Simulation summary

SiH3Cl on Mo(110) / optB88-vdW//rev-vdW-DF2 (remark: the same calculation in rev-vdW-DF2 missed its lab check; some starts fell apart, so it may be short-lived) / adsorption energy (negative if bound): -2.33 eV / formation energy (against SiH4(g), HCl(g) and H2(g)): -3.12 eV
Ge(100)-(2×1) with one Cl on each dimer atom and adsorbed SiH4, adsorbed without dissociation, 0.78/nm² / RPA+rSE@PBEsol//r2SCAN+rVV10 (remark: not checked against measurements) / adsorption energy (negative if bound): -0.15 eV